Simulation summary

According to r2SCAN, interfacial W replacing Al in the CSL-matched Al3Sc(111)/AlN(000-1) interface with N-terminated wurtzite AlN (one solute per 1.16 nm² of interface, lattice-matched at 4:13 surface cells with a 13.9° twist, mismatch strain of 3.2% and 3.2% taken up by AlN) (remark: not checked against measurements; an idealized interface, with no sites tried inside the AlN; the conductor would break within itself first; the fracture surfaces are metastable) has an EFS^seg, bulk Al3Sc substitutional site to Al3Sc fracture surface (negative if bound) of -0.32 eV.